DFT results

An In atom (bonded to 5 O; 3.74 Å from the defect) at interstitial H (charge -1; as a hydroxyl; nearest metals Ga at 2.4 Å, Ga at 2.5 Å, Zn at 2.5 Å, Zn at 2.7 Å and In at 2.9 Å) in amorphous InGaZnO4 of low density (5.53 g/cm³) was studied in DFT-r2SCAN (remark: such values missed their lab check, which had only other elements; a learned potential made the glass; metals trap two of the electrons, and in HSE06 such forms are almost never as stable as charge +1; includes a lasting rearrangement of the glass), where its quadrupole coupling constant C_Q of ¹¹⁵In equals -163 MHz and its ηQ equals 0.78.